First-principles data

CdZnTeSe in R3m, strained +3.6% in shear between [1-100] and [0001]; DFT-LDA (remark: doubtful: it includes the strain energy of another functional's geometry); elastic strain energy 2.002 meV/atom
vanadium disulfide in Pa-3; r2SCAN meta-GGA; mean density of states in a window of roughly ±0.4 eV centred on E<sub>F</sub> 0.847 states/eV per atom; near-E<sub>F</sub> spin polarization 39.50 %; maximum site-projected spin moment 1.778 Bohr magnetons
YSb<sub>2</sub> in P6/mmm; DFT-LDA (remark: doubtful); mean density of states in a window of roughly ±0.2 eV centred on E<sub>F</sub> 0.763 states/eV per atom; ⟨v<sub>F</sub>⟩ 5.850 10⁵ m/s
aluminium phosphate in I-4, (001) in-plane biaxial strain of -1%; HSE06@PBE; calculated bandgap energy 7.7 eV; vs experiment: unstrained AlPO4 (phase not stated): optical gap = 8.1 eV
ReMoS2Se2 in Pm; PBE+D3(BJ); E<sub>form</sub> -0.6 eV per atom
LiNbOH<sub>3</sub> in P-1; r2SCAN meta-GGA (remark: doubtful: it includes the strain energy of another functional's geometry); E<sub>form</sub> -0.7 eV per atom
tetragonal zinc phosphide, uniaxial strain ∥ [110]: -1%; DFT (PBE); unit cell dimension a 8.098 angstrom; length of lattice vector c 11.47 angstrom; ρ 4.560 g/cc; mean NN distance 2.365 angstrom; smallest first-neighbour distance of zinc 2.337 angstrom; first-shell Zn bond distance (max.) 2.620 angstrom; vs experiment: unstrained Zn3P2 (tetragonal, P42/nmc): density = 4.55 g/cm³ (286 K); unstrained Zn3P2 (tetragonal, Zn3P2 type (D5_9), P42/nmc): a = 8.113, c = 11.47 Å (single crystal, single-crystal X-ray diffraction)
ordered NbAs<sub>0.25</sub>P<sub>0.75</sub> in Pmm2, +2% biaxial strain in (001), no Poisson relaxation; r2SCAN meta-GGA; mean density of states in a window of roughly ±0.2 eV centred on E<sub>F</sub> 0.135 states/eV per atom; elastic strain energy 17.98 meV/atom; average in-plane normal stress (+ tensile, − compressive) 8.708 GPa